With TASK, we obtain for an O vacancy near the interface of HfO2 on In-terminated InP(001) (3.3 Å into the amorphous HfO2 from interface 1, the upper cation-terminated (001) face of InP against HfO2, at a site bonded to 4 Hf) (remark: one site in one model; one charge is only metastable; the same calculation in HSE06 missed its lab check) a transition level above valence band of InP (+1/0) of 2.07 eV.